First-principles data

Crystal & Symmetry & expt. & Theory & Remark & Result \\
\hline
tin(II) tetrachloroaluminate (Al$_2$SnCl$_8$) & C2/c & - & r2SCAN+rVV10 & - & calculated direct gap E$_g$^dir 4.41 eV; calculated band-gap energy (incl. SOC) 4.25 eV \\
Li$_6$SnI$_8$ & Fm-3m & - & hybrid DFT (HSE06) & - & calculated direct gap E$_g$^dir 3.42 eV; calculated band-gap energy (incl. SOC) 3.00 eV; calculated lowest direct bandgap including spin-orbit interaction 3.32 eV \\
Bi$_6$TiV$_2$O$_{16}$ & C2 & - & hybrid DFT (HSE06) & - & calculated direct gap E$_g$^dir 3.47 eV; calculated band-gap energy (incl. SOC) 3.39 eV; calculated lowest direct bandgap including spin-orbit interaction 3.39 eV \\
Cs$_5$TaS$_4$Br$_2$ & Amm2 & - & hybrid DFT (HSE06) & - & calculated direct gap E$_g$^dir 4.06 eV; calculated band-gap energy (incl. SOC) 3.97 eV; calculated lowest direct bandgap including spin-orbit interaction 4.05 eV \\
K$_2$Sm$_2$IrO$_7$ & R-3c & - & hybrid DFT (HSE06) & 4f levels left out & calculated direct gap E$_g$^dir 2.01 eV \\
Li$_2$PaIrO$_6$ & R-3 & - & hybrid DFT (HSE06) & - & calculated direct gap E$_g$^dir 1.46 eV \\
arsenic(III) selenide (As$_2$Se$_3$) & Pnma & As2Se3 (amorphous): optical gap = 1.7 eV (optical absorption edge); As2Se3 (phase not stated): smallest direct gap = 2.0 eV (single crystal, 300 K, optical absorption) & hybrid DFT (HSE06) & - & calculated direct gap E$_g$^dir 1.35 eV; calculated band-gap energy (incl. SOC) 1.26 eV \\
Ba$_2$TeI$_2$ & P-3m1 & - & hybrid DFT (HSE06) & - & calculated direct gap E$_g$^dir 3.63 eV; calculated band-gap energy (incl. SOC) 3.04 eV; calculated lowest direct bandgap including spin-orbit interaction 3.39 eV \\
Cs$_3$AgSi$_4$ & Pmmn & - & DFT (r2SCAN) & - & calculated direct gap E$_g$^dir 1.51 eV \\
MnTcCl$_6$ & C2 & - & hybrid DFT (HSE06) & - & calculated direct gap E$_g$^dir 2.60 eV \\
BaTiSeS2 & C2221 & - & hybrid DFT (HSE06) & - & calculated direct gap E$_g$^dir 0.48 eV; calculated band-gap energy (incl. SOC) 0.48 eV; calculated lowest direct bandgap including spin-orbit interaction 0.48 eV \\
NaClO$_2$ & C2/c & - & hybrid DFT (HSE06) & - & calculated direct gap E$_g$^dir 4.30 eV; calculated band-gap energy (incl. SOC) 4.30 eV \\
K$_3$DySc$_2$Te$_6$ & C2/m & - & hybrid DFT (HSE06) & 4f levels left out & calculated direct gap E$_g$^dir 2.41 eV; calculated band-gap energy (incl. SOC) 1.38 eV; calculated lowest direct bandgap including spin-orbit interaction 2.12 eV \\
Cs$_3$K(SeO$_3$)$_2$ & P-3m1 & - & hybrid DFT (HSE06) & - & calculated direct gap E$_g$^dir 5.54 eV; calculated band-gap energy (incl. SOC) 5.51 eV \\
AlHgKF6 & #163 & - & hybrid DFT (HSE06) & - & calculated direct gap E$_g$^dir 5.28 eV; calculated band-gap energy (incl. SOC) 5.12 eV; calculated lowest direct bandgap including spin-orbit interaction 5.12 eV \\
GdSb2O4Cl & P4/mmm & - & hybrid DFT (HSE06) & - & calculated direct gap E$_g$^dir 2.47 eV; calculated band-gap energy (incl. SOC) 1.63 eV \\